Computed values

gas-phase dissociation Ag(CNMe) → Ag + CNMe, CNMe: methyl isocyanide / CCSD(T)//ωB97X-D3(BJ) (remark: not checked against measurements) / 0 K bond dissociation energy: 0.29 eV
amorphous GaZnO_x (Ga/Zn = 1/5), O atom (bonded to 1 Ga and 3 Zn at 1.86 to 2.08 Å), no defects, quench #1 / LAK on r2SCAN geometries (remark: such values missed their lab check; a learned potential made the glass) / electric quadrupole coupling constant C_Q of the O-17 nucleus: -1.88 MHz
diamond cubic elemental silicon, Zn_Si–O_i pair, charge -1, spin 1/2, about Cs symmetry, nucleus: Si with 4 Si at 2.35 to 2.36 Å, 7.27 Å from the atom with the most spin / DD-PBE0 on HSE06 geometries (remark: the isotropic part lacks core polarization) / A_iso(²⁹Si): -32.7 MHz / A_dip(²⁹Si) (A∥ = A_iso + 2A_dip): -3.52 MHz
clean RuAl(110) slab, surface Ru atom (bonded to 6 Al and 4 Ru, and to Si of the adsorbate; level with the adsorbate-free surface's top heavy atom) beside reacted SiI4 (split into ISi (on Ru) and 3 × I (on Ru)), adsorption density 1.00 nm⁻² / r2SCAN on r2SCAN+rVV10 geometries (remark: other products may be lower) / Bader effective charge of ruthenium in the ground state: -2.17 e / Bader charge on core-ionised Ru, counting the hole's positive charge: -1.98 e
(0001) face of ruthenium with 25% of its hcp hollows filled by oxygen in a 2×2 superstructure, C atom (bonded to 3 H and Al; one of 2 alike) of intact adsorbed AlMe2(OiPr), adsorption density 0.99 nm⁻² / r2SCAN on r2SCAN+rVV10 geometries / Bader effective charge of carbon in the ground state: -0.70 e / Bader charge on core-ionised C, counting the hole's positive charge: -1.36 e / ΔN_Bader of the adsorbate (core-hole state minus ground state, overestimates charge transfer): 0.27
monoclinic HfO2(010) film with W(110) top and bottom electrodes and 5.6 × 10¹⁴ cm⁻² of extra oxygen, mean line of the regular W atoms inside the electrode in a stack / r2SCAN ΔSCF (remark: one small model of the interface) / W 4f7/2 binding energy relative to the Fermi level, calibrated to one measured line: 31.09 eV
wurtzite AlN with 41.7% Sc on the cation sublattice, stress-free, Al28Sc20N48 SQS supercell, one configuration, monodomain / r2SCAN+rVV10 (remark: uncertain, as one strain is very soft; functionals disagree widely) / d33: 41.0 pm/V
α-cristobalite SiO2(101) with a single-silanol density of 4.9 nm⁻², after 0.6 nm⁻² of OH were swapped for Cl, 1.63 nm² slab cell / r2SCAN+rVV10 / mean atoms-in-molecules (AIM) charge by Bader partitioning for added Cl with Si coordination number 1: -0.79 e / mean Cl-Si bond length for added chlorine bonded to 1 Si: 2.044 Å
ordered Hf0.5Zr0.5O2 (Pc, no. 7), Ga_Hf, spin state with total moment 2 μB for defect charge +1 and 1 μB for defect charge 0, metastable form of the defect at charge 0 / DFT-HSE06 (remark: the same atoms are lower as another defect; the host itself traps this carrier about as well) / trap level E_t − E_v (+/0): 0.67 eV / trap depth E_c − E_t (+/0): 4.95 eV
Mn at the coincidence interface of Ru(0001) with Ta-terminated WC-type TaN(0001), most stable site, one solute atom per 1.01 nm², matched at 16:13 surface cells, rotated by 13.9°, TaN strained by 2.2% and 2.2% / DFT-r2SCAN (remark: an idealized interface, with no sites tried inside the TaN) / shortest Mn-Ru distance from the solute: 2.63 Å / q_Bader of the Mn solute: 0.71 e / on-site moment of the Mn solute by Hirshfeld population analysis: 3.22 Bohr magnetons / Voronoi volume of the Mn solute: 13.7 Å³
β-trisilicon tetranitride, Ge_Si–Va_N pair, at the N site with 3 Si neighbors (average distance 1.74 Å), spin moment 0 μB in the +1 charge state and 1 μB in the 0 charge state, with the 0 charge state in a metastable structure / DFT-r2SCAN / ΔQ (+1/0): 1.96 amu^½ Å / ΔR_max between charge states +1 and 0: 0.15 Å
gaseous Ta(O)H, name: hydridooxotantalum / ωB97M-V//ωB97X-D3(BJ) (remark: a ground state's spin is unsure) / lowest-energy spin multiplicity: 3